Ba-doped Pbcn HfO₂ (6.25 cat.% Ba) with compensating O vacancies on 3.12% of O sites, clamped to the polar phase's (111) plane at +2% biaxial strain, in its own lowest orientation, one quasi-random Hf30Ba2O62 cell by r2SCAN+rVV10 → effective number of nearest neighbors of Ba 7.2, average bond length of Ba 2.674 Å, effective number of nearest neighbors of Hf 5.9, average bond length of Hf 2.099 Å, effective number of nearest neighbors of O 2.9, average bond length of O 2.101 Å
Ruddlesden-Popper Sr₅Ti₄O₁₃ with 2 Sr replaced by Ba per 2 formula units, lowest arrangement found, stress-free, space group Cm by r2SCAN+rVV10 (remark: not checked against measurements) → effective number of neighbours coordinating barium 11.9, Δr_max(Ba) from the ideal site 0.02 Å, average Ti bond length 1.959 Å, smallest nearest-neighbor distance around Ti 1.920 Å, effective number of neighbours coordinating titanium 5.9, Δr_max(Ti) from the ideal site 0.13 Å